{"formula": "LaScGa2O6", "sg": "P4/mmm", "xc": "SevenNet-0 (machine-learned potential)", "remark": "without LO-TO splitting", "highest Γ-point phonon frequency [cm-1]": 781}
{"formula": "BiSbSeTe2", "case": "nanosheet", "xc": "HSE06", "remark": "doubtful", "electron affinity χ [eV]": 4.52}